Computed values

AtI7Pb4 (space group Cm)
functional: r²SCAN
direction-averaged hole mass m_h (harmonic mean): 0.884 m0

F6PbRbRh (space group F-43m), at 6 GPa
functional: DFT-LDA
remark: doubtful
direction-averaged hole mass m_h (harmonic mean): 4.088 m0

Bi7SbSe12 (space group Pm)
functional: r2SCAN+rVV10
direction-averaged hole mass m_h (harmonic mean): 1.326 m0

Al2LaO6Sc (space group Imm2), +0.8% biaxial strain in the (001) plane
functional: r²SCAN
direction-averaged hole mass m_h (harmonic mean): 1.174 m0
E_strain: 1.420 meV atom⁻¹
mean in-plane normal stress in the tension-positive convention: 3.075 GPa

B2S2O9 (space group C2), +1.5% biaxial strain in the (001) plane
functional: mTASK
direction-averaged hole mass m_h (harmonic mean): 2.837 m0

C18H16Cl2N4Pd (space group P-1), at 0.5 GPa
functional: HSE06+D3
remark: doubtful
direction-averaged hole mass m_h (harmonic mean): 5.762 m0

IrBiS (space group P213), -3.6% uniaxial strain along [001], other dimensions held
functional: r²SCAN
remark: doubtful
direction-averaged hole mass m_h (harmonic mean): 0.406 m0

BaZrHf2O7 (space group C2)
functional: AM05
remark: doubtful
direction-averaged hole mass m_h (harmonic mean): 2.165 m0

NaCdF3 (space group Pm-3m)
functional: PBEsol+D3(BJ)
remark: doubtful
direction-averaged hole mass m_h (harmonic mean): 0.933 m0

Sb8Se5STe6 (space group Cm)
functional: r2SCAN+D3(BJ)
direction-averaged hole mass m_h (harmonic mean): 0.626 m0

BaNbO6PbSc (space group R3)
functional: GGA-PBEsol
remark: doubtful
direction-averaged hole mass m_h (harmonic mean): 1.154 m0

Ruddlesden-Popper Ba2O4Zr
functional: PBEsol+SOC
direction-averaged hole mass m_h (harmonic mean): 1.525 m0